Computed values

Within r2SCAN, tetragonal Sn2AgZnSr [I-4m2, no. 119] is found to have a volume of 25.1 Å³ per atom.

cubic SnOsMn2 [F-43m, no. 216] was studied in r2SCAN, where its formation energy equals 0.03 eV per atom.

orthorhombic PtRhMo2 [Pmmm, no. 47] was studied in PBEsol+DMFT, where its largest lasting moment of a d shell in the paramagnet equals 0.116 μB, its largest instantaneous moment of a d shell equals 1.771 μB and its mass enhancement of the quasiparticles equals 1.126.

Ti6O [P-31m] (-1% biaxial strain in the (11-20) plane) was studied in HSE06 (remark: without LO-TO splitting), where its highest zone-center phonon equals 525 cm⁻¹.

Within PBEsol, monoclinic BiLu2AsO8 [C2, no. 5] (ε_biax = +2.4% in the (001) plane, all other strains zero) is found to have a lowest optical phonon at the zone centre (negative if imaginary) of 58.64 cm⁻¹.

Within r2SCAN+D3(BJ)-ATM, tetragonal MgRb2GeO4 [I-4, no. 82] is found to have a hole mass (harmonic mean over directions) of 2.456 m_e and a highest zone-centre vibration of the computed cell of 813.2 cm⁻¹.

Co4Pd3Pt [I4/mmm] was studied in MACE-MPA-0 (machine-learned potential), where its elastic Debye temperature equals 396.9 K.

Within HISS, cubic RhMo2 [Fd-3m, no. 227] is found to have a lowest optical phonon at the zone centre (negative if imaginary) of 61.50 cm⁻¹.

Sc2ZrN3 [Immm] (-1.5% uniaxial strain along [010], other dimensions held) was studied in AM05, where its density of states within about 0.2 eV of the Fermi level equals 0.186 states/eV per atom.

Within HISS, tetragonal In2Ru2LaB [P4/mmm, no. 123] is found to have a density of states within about 0.2 eV of the Fermi level of 0.253 states/eV per atom.

monoclinic Hf3SrBaS8 [Cm, no. 8] was studied in r2SCAN, where its calculated smallest direct gap equals 2.151 eV.

orthorhombic Y3SbS2 [Immm, no. 71] was studied in PBEsol, where its volume equals 23.1 Å³ per atom.

LiAg3TiSe4 [P-43m] was studied in PBEsol+U, where its mean electronic relative permittivity equals 6.933, its long-wavelength refractive index (mean over directions) equals 2.633 and its birefringence (extraordinary less ordinary index) equals 0.000.

Within r2SCAN+D3(BJ), monoclinic NbTaCS2 [C2/m, no. 12] is found to have a formation energy of -1.12 eV per atom.

orthorhombic Sn2CdPb3Se6 [Amm2, no. 38] was studied in rev-vdW-DF2, where its density of states within about 0.4 eV of the Fermi level equals 0.065 states/eV per atom.

LiGaTe2 [P-4m2] was studied in rSCAN, where its calculated band gap equals 1.00 eV. Measurements on LiGaTe2 (chalcopyrite, I-42d) find a band gap of 2.31 eV.